Simulation summary

At the r2SCAN level, orthorhombic TiSi2 (titanium disilicide) (space group Cmcm) (C49 structure, axes a < c < b, uniaxial tension along [100], other stresses relaxed) (remark: past the first instability in r2SCAN) shows a lowest phonon frequency (over a small supercell's wavevectors without the translations, negative if imaginary, at 15% tensile strain) of -1.94 THz. At the r2SCAN level, cubic Ni3Si (trinickel silicide) (space group Pm-3m) (AuCu₃-type structure, shear strain on (111) in [11-2], with all other stresses allowed to relax) shows a lowest phonon frequency (over a small supercell's wavevectors without the translations, negative if imaginary, at 3.5% shear strain) of 1.49 THz. At the PBEsol level, cubic Co (cobalt) (space group Fm-3m) ([110] tensile deformation with full transverse and shear relaxation) shows a lowest phonon frequency (over a small supercell's wavevectors without the translations, negative if imaginary, at 5% tensile strain) of 1.29 THz. According to r2SCAN+rVV10, P (space group Cmce) (black-phosphorus-type structure, axes a < c < b, in tension along [010], other stresses relaxed) has a lowest phonon frequency (over a small supercell's wavevectors without the translations, negative if imaginary, at 5% tensile strain) of 0.39 THz. At the r2SCAN level, cubic NiAl (nickel monoaluminide) (space group Pm-3m) (sheared along [1-10] on (110), cell otherwise free to relax) (remark: past the first instability in r2SCAN) shows a lowest phonon frequency (over a small supercell's wavevectors without the translations, negative if imaginary, at 49% shear strain) of -1.86 THz and a lowest phonon frequency (over a small supercell's wavevectors without the translations, negative if imaginary, at 52.5% shear strain) of -3.41 THz. According to r2SCAN, Ru (space group Fm-3m) (under a constant hydrostatic tension of 2 GPa, in tension along [100], other stresses relaxed, stress and strain counted from the hydrostatic state) has a lowest phonon frequency (over a small supercell's wavevectors without the translations, negative if imaginary, at 5% tensile strain) of 2.23 THz.